Computed values

Ta3Re3S11Cl [P-1], far pair by HSE12s (remark: doubtful: it includes the strain energy of another functional's geometry) → pair interaction energy E$_{int}$ (negative values indicate attraction) 0.196 eV